DFT results

MACE-MPA-0+D3(BJ) (machine-learned potential) predicts that La₂TiBiO₆ [#146] has a C44 of 37.30 GPa, a νH of 0.355, a longitudinal sound velocity vl (polycrystalline) of 4.394 km/s, a transverse wave speed cT in a polycrystalline solid of 2.081 km/s and a θD^el of 276.6 K. r2SCAN+rVV10 gives RhGe [Pnma] (+2.4% uniaxial strain along [100]) a near-Fermi-level density of states (DOS, window half-width ≈ 0.2 eV) of 0.434 states/eV per atom. HSE06@PBE gives a sheet of SbInSe2Te (+0.5% biaxial strain in its plane) a computed smallest direct gap of 0.696 eV. GGA-PBE predicts that Mn₂Ni₄InSb [#166] has a V/N of 13.9 Å³ per atom. PET-OMat-S (machine-learned potential) gives VCrMo₄N₆ [#156] a lowest q = 0 optical phonon frequency ν_opt (minus sign if imaginary) of 97.73 cm-1. r2SCAN+rVV10 gives Sn₂InTaO₆ [#123] a V/N of 13.5 Å³ per atom. GW (G₀W₀@LDA) predicts that CaCl2-type CaBr2 [Pnnm] has a computed smallest direct gap of 6.771 eV. GGA-PBE gives YLuAl2O6 [P-3m1] a CBM effective mass of 0.38 m₀.